Simulation summary

When CsRb2AuC4N4 (Cc) is calculated with r2SCAN, the average distance d_avg from Cs to the 10 nearest atoms is 3.391 Å and the average distance d_avg from Rb to the 10 nearest atoms is 3.254 Å.